Co in P6₃/mmc, hexagonal, step running along [1-210] that results from misorientation towards (10-10) on the (10-11) surface, average over 8-fold coordinated Co atoms (cutoff 2.92 Å) on the unreconstructed (20-21) vicinal surface, monolayer-high steps, 8.0 Å wide terraces with closely spaced top two planes, PBEsol minimum-energy edge termination with 8-fold coordinated Co as its least coordinated atom by DFT-PBEsol -> z − z_bulk (z along the outward normal of the vicinal surface) -0.08 Å, mean signed deviation of bond lengths from their bulk values -1.1 %, centre of the occupied d band (εd − EF) -2.02 eV, site-resolved magnetic moment 1.75 μ_B
SiH₂FI + HF → SiH₂F₂ + HI (gas-phase protonolysis) by ωB97M-V//ωB97X-D3(BJ) -> Eckart tunneling correction factor for the highest transition state at 100 °C 1, Eckart tunneling correction factor for the highest transition state at 200 °C 1, Eckart tunneling correction factor for the highest transition state at 300 °C 1, Eckart tunneling correction factor for the highest transition state at 400 °C 1
am-HfO₂ with a surface OH concentration of 6.7 per nm², surface O atom (bonded to Hf, and to Si of the adsorbate; accepting an H bond from O; level with the adsorbate-free surface's top heavy atom) beside reacted SiMe2Cl2 (split into C2H6ClSi (on O) and Cl (on Hf)), surface coverage 0.84 nm⁻² by r2SCAN on r2SCAN+rVV10 geometries (remark: one small patch, and a learned potential made the glass; other products may be lower) -> atoms-in-molecules (AIM) charge on O in the ground state -1.49 e, atoms-in-molecules (AIM) charge on O with the core vacancy present and its charge counted -0.87 e
H₂O₂ adsorbed on the Pt (111) facet by optB88-vdW//rev-vdW-DF2 (remark: the same calculation in rev-vdW-DF2 missed its lab check on binding energies; some starts fell apart, so it may be short-lived) -> adsorption free energy in the harmonic approximation at 200 °C and 10 Pa 0.59 eV, adsorption free energy in the harmonic approximation at 300 °C and 10 Pa 0.81 eV, adsorption free energy in the harmonic approximation at 400 °C and 10 Pa 1.03 eV
amorphous phase of InGaZnO₄ (3 K/ps quench), In atom (with a share of the trapped electrons; neighbours O at 2.18, 2.29, 2.35 and 2.51 Å; nearest metal Zn at 2.63 Å; 2.6 Å from the defect) at interstitial H (charge -1; as a hydroxyl; nearest metals Zn at 2.5 Å, In at 2.5 Å, Zn at 2.5 Å, In at 2.6 Å and Zn at 2.6 Å) by DFT-r2SCAN (remark: such values missed their lab check, which had only other elements; a learned potential made the glass; it may ionize in a larger cell; metals trap two of the electrons, and in HSE06 such forms are almost never as stable as charge +1; includes a lasting rearrangement of the glass) -> C_Q (e²qQ/h) of ¹¹⁵In -353 MHz, EFG asymmetry parameter η 0.54
SiH₂I* on Co/Si-terminated CoSi(100) with 1.9 EtCp/nm², simulation cell of 1.56 nm² in the surface plane by rev-vdW-DF2 (remark: this method missed its lab check on clean surfaces; the clean surface's cell may differ in width) -> ΔE_ads relative to the clean surface (positive = weaker adsorption) -0.07 eV
monoclinic ZrO₂, nearest-neighbor Cl_O–Mg_Zr pair, charge -1, on the O site with 3 Zr at 2.05 to 2.16 Å, atom: Cl with 1 Mg at 2.32 Å, 2 Zr at 2.46 to 2.54 Å and 6 O at 2.70 to 2.96 Å, part of the defect by PBEsol ΔSCF on r2SCAN geometries (remark: such values missed their lab check, which had only other elements) -> Cl 2p BE shift referenced to the chlorine-on-oxygen defect with charge +1 -0.65 eV
amorphous BN (sp²-bonded) containing one interstitial Rh atom, defect charge 0, energetically preferred site of each cell, arithmetic mean over cells by DD-PBE0 on r2SCAN geometries (remark: not checked against measurements; the glass is a bond-switching model; the guest binds to a flaw of the glass in some cells; the glass settled further in some cells) -> solution energy relative to a free Rh atom -3.70 eV
aqueous reaction Si(NH₂)F₂-N(SiH₃)₂ + H₃PO₄ + H₃O⁺ (Si–N cleavage, silicon nitride cluster model), 3 additional explicit water molecules, 1 M preassociated etchant, associative pathway by PBE0-D3(BJ)/SMD//B3LYP-D4 (remark: this method missed its lab check; probably overstates the barrier, as another protonated group would leave first; ωB97M-V's Si-N barriers are far below those from measured etch rates) -> Gibbs free energy barrier at 25 °C (largest rise from the reactants or any preceding minimum) 29.8 kJ/mol, lg(k/s⁻¹) per bond from Eyring theory at 25 °C and c(preassociated etchant) = 1 mol/L 7.6
amorphous In-Zn oxide (In:Zn = 5:1), In atom (bonded to 6 O at 2.06 to 2.46 Å), defect-free, quenched sample 5 by DFT-r2SCAN (remark: such values missed their lab check, which had only other elements; a learned potential made the glass) -> C_Q (e²qQ/h) of ¹¹⁵In 170 MHz, EFG asymmetry parameter η 0.45
OH-terminated β-Ga₂O₃(010) with 5.8 terminal OH/nm² plus 5.8 bridging OH/nm², reaction O-H* + In(acac)3 → O-In(acac)2* + Hacac (first ligand exchange), 1.37 nm² slab cell by r2SCAN+rVV10 (remark: not checked against measurements; a bond of the adsorbed molecule has already changed) -> E_ads before reaction (negative = bound) -2.37 eV
(0001)-oriented α-Al₂O₃ with a hydroxylated surface (15.3 bridging OH sites/nm²), band of the symmetric Ru-C stretch of CH bonded to two C and Ru (one mode per cell) at the reacting site after the step O-H* + Ru(EtCp)2 → O-Ru(EtCp)* + EtCpH, lateral cell size 1.4 nm² by DFT-PBEsol (remark: not checked against measurements; the product may have lower forms; less sure, as it couples to atoms that were held) -> IR band intensity per simulation cell (electric field along the surface normal) 2.3 km/mol
SiBrI₃ adsorbed on tetragonal MoSi₂(110) with mixed Mo/Si termination by detailed balance with unit sticking on RPBE//rev-vdW-DF2 (remark: the same calculation in rev-vdW-DF2 missed its lab check on binding energies) -> log10 of the desorption rate constant in s⁻¹ at 200 °C 2.7, log10 of the desorption rate constant in s⁻¹ at 300 °C 5.2, log10 of the desorption rate constant in s⁻¹ at 400 °C 6.9
Cu in Fm-3m, cubic, Ag-P complex formed by replacing two Cu atoms with one Ag and one P, 108-site supercell, pair separation 4.38 Å, lattice-site separation 4.37 Å, 2 common host neighbors by RPBE on rescaled r2SCAN geometries (remark: the same calculation in r2SCAN missed its lab check on indium's pairs in Cu and Ag) -> binding energy (positive for attraction) 0.003 eV
the reaction ZrCp2Cl2* + SiCl3* → ZrCp2Cl* + SiCl4* on Si-terminated ZrSi2(021) (axes c < a < b) by r2SCAN+rVV10//rev-vdW-DF2 (remark: the same calculation in rev-vdW-DF2 missed its lab check; the top lies below the separated reactants or products) -> transition-state energy relative to the separately adsorbed reactants 1.22 eV
pseudomorphic Si₀.₅Ge₀.₅/Si(001), Ge atom (bonded to 1 Si at 2.41 Å and 2 Ge at 2.46 to 2.52 Å; 2.1 Å from the defect's centre; 6.2 Å into the Si0.5Ge0.5 from the interface) at a Si vacancy (charge -1; spin moment 1 μB; 4.9 Å into the Si0.5Ge0.5 from the interface) in a stack by PBEsol ΔSCF on HSE06 geometries (remark: atoms' shifts narrowly missed their lab check; one small model of the interface; the mean of any spin-split line) -> Ge 2p XPS chemical shift relative to the average binding energy inside defect-free Si₀.₅Ge₀.₅ -0.67 eV
Zn₂SnO₄ (P₄₁₂₂), with 6.25% of Zn replaced by Ga (1.5 × 10^21 cm^-3), periodic supercell, dopant charge state q = 0, site next to 6 O, undoped r2SCAN cell parameters, site point group 2, SOC not included by TASK on r2SCAN geometries (remark: the same calculation in HSE06 missed its lab check; another form is close in energy, and other methods may prefer it) -> c-axis electron conductivity mass of the pristine host under equivalent rigid-band n-type doping 0.482 mₑ, optical mass tensor component normal to c for undoped host bands rigidly filled to the same electron density 0.489 mₑ
Si(100)-(2×1), with one Cl on each dimer atom, etch step Cl(g) → Cl (on its neighbour Si), with none of the surface's bonds parted (the first reaction of Cl• near the Si-Si back bond of (*Si)2(*SiCl)SiCl; doped with As; As in place of a subsurface Si, two bonds from the site), 1.18 nm² cell by RPBE//r2SCAN+rVV10 (remark: r2SCAN+rVV10 missed its lab check on barriers; a lower path may exist; another bond may react more easily; semilocal DFT tends to lower or remove radicals' barriers; the etchant has already bound at the start; the saddle may be that of another motion; without the halogen atom's spin-orbit coupling) -> ΔETS (relative to the separated reactants) -1.96 eV
α-cristobalite SiO2(101) with 4.9 single silanols per nm², band of the Si-O stretch of OH bonded to Si (mixed with the bend of OH bonded to Si; motion of the slab's own bonds; the lower in wavenumber of 2 such; one mode per cell) at the reacting site after the step O-H* + HfCp2Cl2 → O-Hf(C5H5)2Cl* + HCl, 1.6 nm² cell by DFT-PBEsol (remark: not checked against measurements; the product may have lower forms) -> IR band intensity per simulation cell (electric field along the surface normal) 38 km/mol
amorphous Ga-Zn-O with Ga:Zn = 1:1, Ga atom (bonded to 4 O; 3.38 Å from the defect) at an O vacancy (charge +2; the missing O was bonded to 1 Ga and 2 Zn; nearest metals Zn at 2.5 Å, Zn at 2.5 Å, Ga at 2.8 Å, Ga at 3.1 Å and Ga at 3.4 Å) by LAK on r2SCAN geometries (remark: such values missed their lab check; a learned potential made the glass; includes a lasting rearrangement of the glass) -> quadrupole interaction constant C_Q of the ⁷¹Ga nucleus 12.7 MHz
ZrHfO₄ in Pc, monoclinic, nearest-neighbor F_O–La_Hf pair, polar orthorhombic phase, Hf and Zr in alternate (001) planes, charge -1, spin 1/2, on the O site with 1 Hf and 2 Zr at a mean 2.11 Å, about C1 symmetry, nucleus: O with 2 Zr at 2.14 to 2.15 Å and 2 Hf at 2.14 to 2.19 Å, 2.15 Å from the atom with the most spin by DFT-HSE06 -> ¹⁷O principal hyperfine coupling constant (smallest in magnitude) 3.05 MHz, principal component of A(¹⁷O) with the second-largest magnitude 4.56 MHz, ¹⁷O A-tensor eigenvalue of largest magnitude -17.5 MHz, core spin-polarisation contribution to A_iso(¹⁷O) 4.08 MHz
ZrSiO4 in I41/amd, S on O's site, in the growth that favours it most, with chemical potentials relative to the elements of -0.29 eV for S and -3.34 eV for O by r2SCAN with HSE06 band edges (remark: an unsure finite-size correction; not checked against measurements) -> formation energy E_f of the defect with charge +4 for a Fermi level at the top of the valence band -3.60 eV
HF₂⁻-mediated breaking of the Si–H bond of SiH(NH₂)₂–H in water (cluster model for H-rich nitride or polysilazane), 1 M etchant, 3 more waters treated explicitly, associative channel by PBE0-D3(BJ)/SMD//B3LYP-D4 (remark: this method missed its lab check; probably overstates the barrier, as another protonated group would leave first) -> Gibbs free energy barrier at 25 °C (largest rise from the reactants or any preceding minimum) 84.5 kJ/mol, log10 of the reaction rate per bond in 1/s from the Eyring equation at 25 °C with 1 M etchant -2.0
gaseous YHEt2, name: diethylhydridoyttrium by binary-encounter-Bethe (BEB) theory on Hartree-Fock orbitals with an ωB97M-V threshold (remark: not checked against measurements) -> ⟨σ_ion v⟩ for Maxwellian electrons at kT_e = 2 eV 8.9e-16 m³/s, ⟨σ_ion v⟩ for Maxwellian electrons at kT_e = 3 eV 5.6e-15 m³/s, ⟨σ_ion v⟩ for Maxwellian electrons at kT_e = 5 eV 2.9e-14 m³/s
wurtzite GaN, nearest-neighbor As_N–Be_Ga pair, charge -1, atom: Be with 3 N at 1.78 Å and 1 As at 2.12 Å, part of the defect by r2SCAN ΔSCF (remark: such values missed their lab check, which had only other elements) -> Be 1s BE shift referenced to the beryllium-on-gallium defect with charge -1 -0.53 eV
tantalum interstitial in amorphous Ta₃₉Al₁₄N₄₇, relaxation started from the biggest holes in the network, averaged over sites by RPBE on r2SCAN geometries (remark: the same calculation in r2SCAN missed its lab check; a learned potential made the glass; single hops understate the barrier to diffusion) -> single-hop diffusion barrier, easiest hop 1.67 eV, transition-state solution energy for the easiest hop, relative to bulk tantalum 3.01 eV
4H-SiC, nearest-neighbor Ga_Si–Hᵢ pair, at the k site of Si, total magnetic moment 1 μ_B for q = -1 and 0 μ_B for q = -2 by DFT-r2SCAN (remark: one charge is never the lowest (negative U); the pair isn't bound at some charges; this method missed its lab check) -> (−/2−) charge transition level above the VBM 1.23 eV, (−/2−) charge transition level below the CBM 1.37 eV
amorphous In-Ga-O with In:Ga = 3:1, In atom (neighbours O at 2.08, 2.12, 2.15, 2.20 and 2.43 Å; nearest metal Ga at 3.12 Å; 2.33 Å from the defect) at an O vacancy with one H 2.6 Å away (charge 0; as H on metal; the missing O was bonded to 2 In and 1 Ga; the metals nearest to the vacant site are Ga at 1.9 Å, In at 2.3 Å, In at 2.3 Å, Ga at 3.0 Å and In at 3.4 Å) by LAK on r2SCAN geometries (remark: a learned potential made the glass; this form is never the stable one in HSE06) -> s-channel spin population in the atom's projector augmented-wave sphere 0.005 electrons, p-orbital spin population in the atom's PAW sphere 0.005 electrons, local d spin magnetization in the PAW sphere 0.004 electrons
amorphous Ga-Zn oxide (Ga:Zn = 1:5), Zn atom (bonded to 4 O; 3.83 Å from the defect) at an O vacancy (charge +2; the missing O was bonded to 4 Zn; nearest metals Zn at 2.3 Å, Zn at 2.4 Å, Zn at 2.6 Å, Zn at 3.3 Å and Zn at 3.4 Å) by LAK on r2SCAN geometries (remark: such values missed their lab check; a learned potential made the glass) -> electric quadrupole interaction constant C_Q(⁶⁷Zn) -16.8 MHz
Ge in Fd-3m, ordered alloy with Mg on 1 of 16 Ge sites, neutral Ge15Mg cell of symmetry F-43m, in tension along [111], other stresses relaxed by DFT-r2SCAN -> true stress at 15% tensile strain 11.2 GPa, true stress at 17.5% tensile strain 11.6 GPa, true stress at 20% tensile strain 11.3 GPa
amorphous Ga-Zn-O with Ga:Zn = 5:1, Ga atom (bonded to 4 O at 1.83 to 1.89 Å), no defects, quench #4 by HSE06 on r2SCAN geometries (remark: such values missed their lab check; a learned potential made the glass) -> quadrupole interaction constant C_Q of the ⁷¹Ga nucleus 18.7 MHz
BN in P6₃/mmc, hexagonal, layered hexagonal phase, uniaxial tensile stress along [2-1-10], transverse stresses relaxed by optB88-vdW -> true stress at 15% tensile strain 84.3 GPa, true stress at 17.5% tensile strain 91.5 GPa, true stress at 20% tensile strain 97.0 GPa, true stress at 22.5% tensile strain 101.1 GPa